First-principles data

compound; symmetry; method; static dielectric constant; measured
monoclinic GeNbWO5N; #9; r²SCANh; 30.0; -
tetragonal V5SbO15; #85; r²SCAN+rVV10; 65.2; -
tetragonal HfBa2O4; #139; r2SCAN; 29.1; -
K2Hf3O6(O2); Cmcm; HSE06; 9.6; -
cubic Fr2Mg2S3O12; #198; HSE06; 6.9; -
orthorhombic HfLu6O11; #36; PBE0; 10.7; -
LiHoMgWN4; Pna21; r2SCAN; 11.0; -
monoclinic WSc2O6; #13; r²SCANh; 27.4; -
clinopyroxene ZnSiO3; #15; r2SCAN; 8.2; -
rhombohedral Ti3ZnO7; #146; r²SCANh; 37.1; -
cubic InCo4CuSe8; #216; r2SCAN; 17.6; -
orthorhombic Al3BeAs3Te; #31; HSEsol; 10.0; -
orthorhombic InGeP; #31; r²SCAN+rVV10; 14.3; -
monoclinic NaK2SbSeS3; #4; r²SCAN+rVV10; 7.8; -
Pb4Zr3TiO12; R3m; HSE06; 57.4; PbZr0.75Ti0.25O3 (alloy): static permittivity 380 (ceramic, doped with 1 mol% Nb2O5)
MgSiO3; Pbcn; r2SCAN; 6.6; MgSiO3 (phase not stated): static permittivity 6 (ceramic, at 1 MHz)